{"compound": "HfZr2PtTe8", "space_group": "P3m1", "system": "neutral Zr vacancy (site 2 of 2), 36-atom cell, from the pure elements", "method": "r2SCAN+D3(BJ)+SOC", "remark": "doubtful: it includes the strain energy of another functional's geometry", "formation energy [eV]": 5.53}
{"compound": "AuTi₃H₃", "space_group": "Pm3̄n", "system": "point defect Ti_Au×, 28-atom supercell, referenced to the pure elements", "method": "PBEsol", "formation energy [eV]": 1.64}
{"compound": "CuNi₂Ru", "space_group": "P6̄m2", "system": "point defect Ru_Cu×, 36-atom supercell, referenced to the pure elements", "method": "r2SCAN", "formation energy [eV]": 0.70}
{"compound": "Pd₂La₂Ca", "space_group": "P4/mbm", "system": "point defect Caᵢ×, 30-atom supercell, referenced to the pure elements", "method": "PET-OMAD-S (machine-learned potential)", "formation energy [eV]": 1.87}
{"compound": "Ga₆Cu₄La", "space_group": "P6̄m2", "system": "point defect Va_Ga× (12-fold site), 33-atom supercell, referenced to the pure elements", "method": "r2SCAN", "formation energy [eV]": 0.62}
{"compound": "Ag₃LiI₄", "space_group": "I4̄2m", "system": "point defect Li_Ag× (site 1 of 2), 32-atom supercell, referenced to the pure elements", "method": "HSE06", "remark": "doubtful: it includes the strain energy of another functional's geometry", "formation energy [eV]": -1.89}
{"compound": "Pd₇Rh₂", "space_group": "P3̄1m", "system": "point defect Rh_Pd× (next to 6 Pd and 6 Rh), Pd-rich case, periodic cell with 27 atoms", "method": "PBEsol", "formation energy [eV]": -0.13}
{"compound": "ZrInAl2", "space_group": "I-4m2", "system": "neutral In-on-Zr antisite, 36-atom cell, from the pure elements", "method": "r2SCAN", "formation energy [eV]": 3.38}
{"compound": "NiCoIr₆", "space_group": "C2/m", "system": "point defect Va_Ir× (next to 3 Co, 8 Ir and 1 Ni), 32-atom supercell, referenced to the pure elements", "method": "BEEF-vdW", "remark": "doubtful: it includes the strain energy of another functional's geometry", "formation energy [eV]": 1.57}
{"compound": "La3InO3", "space_group": "C2/m", "system": "neutral O vacancy (site 2 of 3), 28-atom cell, from the pure elements", "method": "r2SCAN", "formation energy [eV]": 6.30}
{"compound": "Pb3Sn2S5", "space_group": "Immm", "system": "neutral H interstitial, 30-atom cell, from the pure elements", "method": "PET-MAD-S 1.6 (machine-learned potential)", "formation energy [eV]": 0.93}
{"compound": "Al₂Ga₄AsSb₅", "space_group": "P1", "system": "point defect Sb_Al× (site 2 of 2), 36-atom supercell, referenced to the pure elements", "method": "r2SCAN", "formation energy [eV]": 2.19}
{"compound": "InMgBr₃", "space_group": "Pnma", "system": "point defect Va_Mg×, 40-atom supercell, referenced to the pure elements", "method": "vdW-DF3-opt1", "remark": "doubtful: it includes the strain energy of another functional's geometry", "formation energy [eV]": 3.81}
{"compound": "Pd₂CaO₄", "space_group": "I4₁/a", "system": "point defect Ca_Pd×, 28-atom supercell, referenced to the pure elements", "method": "SOGGA", "formation energy [eV]": -2.80}
{"compound": "Ge₂C", "space_group": "I4₁/amd", "system": "point defect Oᵢ×, C-rich case, periodic cell with 30 atoms", "method": "HSE06", "remark": "doubtful: it includes the strain energy of another functional's geometry", "formation energy [eV]": -1.57}
{"compound": "Mo₃Nb₅", "space_group": "P4/mmm", "system": "point defect Va_Nb× (site 2 of 3), Nb-rich case, periodic cell with 32 atoms", "method": "SevenNet-0 (machine-learned potential)", "formation energy [eV]": 2.83}
{"compound": "Y₆Ge₂Se₃S", "space_group": "P1̄", "system": "point defect S_Ge×, 36-atom supercell, referenced to the pure elements", "method": "PET-MAD-S 1.6 (machine-learned potential)", "formation energy [eV]": -2.08}
{"compound": "Ta2W3C5", "space_group": "Amm2", "system": "neutral C vacancy (site 3 of 3), 30-atom cell, from the pure elements", "method": "PET-OMat-S (machine-learned potential)", "formation energy [eV]": 2.43}
{"compound": "In₂NAs", "space_group": "P1", "system": "point defect Asᵢ×, 24-atom supercell, referenced to the pure elements", "method": "vdW-DF2", "remark": "doubtful: it includes the strain energy of another functional's geometry", "formation energy [eV]": 3.50}
{"compound": "AlMo₄Nb₅", "space_group": "P4/mmm", "system": "point defect Nb_Mo× (8-fold site), 40-atom supercell, referenced to the pure elements", "method": "SevenNet-l3i5 (machine-learned potential)", "formation energy [eV]": 0.30}
{"compound": "Mo₂WS₃Se₃", "space_group": "P3m1", "system": "point defect Va_Se× (site 2 of 3), 36-atom supercell, referenced to the pure elements", "method": "r2SCAN+D3(BJ)-ATM", "formation energy [eV]": 2.89}
{"compound": "TaZr₂HfN₄", "space_group": "P3m1", "system": "point defect Va_Zr× (site 2 of 2), 32-atom supercell, referenced to the pure elements", "method": "r2SCAN", "formation energy [eV]": 3.54}
{"compound": "Bi₅InCa₂", "space_group": "I4/mmm", "system": "point defect In_Bi× (next to 8 Bi and 4 Ca), 32-atom supercell, referenced to the pure elements", "method": "r2SCAN", "remark": "doubtful", "formation energy [eV]": -0.23}
{"compound": "Rh2CuAgAl8", "space_group": "P-1", "system": "neutral Cu-on-Al antisite (site 2 of 4), 24-atom cell, from the pure elements", "method": "r2SCAN+D3(BJ)-ATM", "remark": "doubtful: it includes the strain energy of another functional's geometry", "formation energy [eV]": -0.26}